Calculated properties

1. Al3 Mn1 (1 1 1) surface in Pm-3m, No. 221: DFT-r2SCAN WF 4.22 eV
2. SrFe5P3 in Cmcm, (021) surface: DFT-r2SCAN WF 3.42 eV
3. N4 Na2 Ti3 (01-14) surface in P-3m1, No. 164: DFT-r2SCAN WF 2.62 eV
4. Ni3Pt4 in Immm, (011) surface: DFT-r2SCAN WF 5.09 eV
5. Ge2 In2 Te1 (1 0 5) surface in I4_1/amd, No. 141: r²SCAN+rVV10 WF 4.60 eV
6. Ba6 Ni3 O10 (0 0 1) surface in Immm, No. 71: DFT-r2SCAN WF 2.37 eV
7. Fe1 Ge3 Ni2 (1 0 1) surface in Pnma, No. 62: DFT-r2SCAN WF 4.84 eV
8. V3BC2 in Cmcm, (010) surface: DFT-r2SCAN WF 3.98 eV
9. Co4 Ge2 Mn1 Ti1 (01-15) surface in R-3m, No. 166: DFT-r2SCAN WF 3.95 eV
10. Ge1 Ir1 (1 0 1) surface in Pnma, No. 62: DFT-r2SCAN WF 4.96 eV
11. Mn1 Mo1 (3 1 1) surface in Fd-3m, No. 227: DFT-PBEsol WF 4.24 eV
12. TlCu3Ti2Te5 in Cmcm, (010) surface: DFT-r2SCAN WF 4.17 eV
13. Al4 Si1 W2 (1 0 -1) surface in C2/m, No. 12: DFT-r2SCAN WF 3.75 eV
14. Nb1 Ni1 Si1 (2 1 0) surface in Pnma, No. 62, spin polarisation off: DFT-r2SCAN WF 4.60 eV
15. Bi2 Cd1 In1 Sr1 (0001) surface in R-3m, No. 166: DFT-r2SCAN WF 3.93 eV
16. Fe2RuGe7 in I4/mmm, (101) surface: DFT-r2SCAN WF 4.38 eV
17. Ga1 Ir2 Mn4 Ru1 (1 1 6) surface in I-4m2, No. 119: DFT-r2SCAN WF 4.56 eV
18. MnNi3Al4 in R-3m, (10-11) surface: DFT-r2SCAN WF 4.00 eV
19. V9InSn2 in P-3c1, (10-14) surface: DFT-PBEsol WF 4.25 eV
20. Cu2 Mn4 N1 Rh2 (1 1 4) surface in I4/mmm, No. 139: DFT-r2SCAN WF 4.67 eV
21. Se1 Si1 Te1 (1 0 0) surface in P2_1/m, No. 11: r²SCAN+rVV10 WF 5.08 eV
22. H3 Tc2 W2 (1 0 0) surface in Pbam, No. 55: DFT-r2SCAN WF 4.76 eV
23. MgCu2-type ScNi2 (2 1 0) surface, spin polarisation off: DFT-r2SCAN WF 3.83 eV
24. Fe6CSb2 in P-3m1, (10-10) surface: DFT-r2SCAN WF 4.40 eV